Simulation summary

DFT-r2SCAN gives SrIr5Zn7 (C2) a lattice constant a of 10.39 Å, a cell parameter along the b axis of 8.545 Å and a c lattice constant of 5.491 Å. DFT-r2SCAN predicts that the (010) surface of Ga3AlAs2Sb2 (Cm) (8.4 Å film) has a mean nearest-neighbour (NN) spacing of 2.494 Å, a slab thickness between the outermost nuclei of 7.211 Å and a minimum interatomic distance of 2.428 Å. DFT-HSE06 predicts that LaAu3 (P63/mmc) has a c33 of 152.5 GPa, a c44 of 35.68 GPa, a Poisson's ratio (Voigt–Reuss–Hill average) of 0.370, a longitudinal sound velocity vl (polycrystalline) of 2.930 km s⁻¹, an aggregate shear-wave velocity VS of 1.331 km s⁻¹ and a Debye temperature ΘD from the average sound velocity of 157.8 K. HSE12s predicts that the (11-20) surface of Sc2ZrN3 (P-3m1) (t_film = 9.5 Å) (remark: doubtful: it includes the strain energy of another functional's geometry) has a surface energy σ of 3.16 J m-2. optB88-vdW gives Ti substituting for Fe in CuAl2-type FeSn2 (sublattice concentration 1/8) (remark: not the ground state; doubtful: it includes the strain energy of another functional's geometry) a substitution energy of -0.65 eV. TASK gives the (100) surface of Li3UO4 (I4/mmm) (t_film = 4.4 Å) a magnetic moment per atom of 0.12 μB/atom. DFT-r2SCAN predicts that CaVCrB6 (Imm2) has an electronic DOS in a window of about ±0.4 eV centered on the Fermi energy of 0.363 states/eV per atom, a shear modulus (VRH average) of 172.6 GPa, a Young's modulus E in the Hill approximation of 408.0 GPa, an alloy formation enthalpy from the Immm parent compounds CaCr2B6 and CaV2B6 of 3.060 meV/atom, a Poisson's ratio (Voigt–Reuss–Hill average) of 0.182 and a longitudinal sound velocity vl (polycrystalline) of 10.42 km s⁻¹. DFT-PBEsol gives the (110) surface of TaAu2Cu (P4mm) (4.1 Å film) an E_vac − EF of 4.59 eV. HISS gives a film, in (11-20) orientation, of MgYAu4Zn2 (approx. thickness 9 Å, Cd instead of the outermost Au) an E_vac − EF of 4.09 eV. DFT-HSE06 gives Zn substituting for In in InSn2Br5 (Fmmm) (1 in 4) (remark: doubtful: it includes the strain energy of another functional's geometry) a substitution energy of 1.87 eV. DFT-r2SCAN predicts that Au substituting for Hg in ordered Mg0.5Cd0.25Hg0.25Se (I-42m) (sublattice concentration 1/4) has a substitution energy of 1.53 eV. MACE-MPA-0+D3(BJ) (machine-learned potential) gives Cs2VF2Br4 (I4/mmm) (remark: doubtful: it relaxed to a cell whose proportions differ from the given one's by over 8%) a cell volume per atom of 32.4 Å³/atom.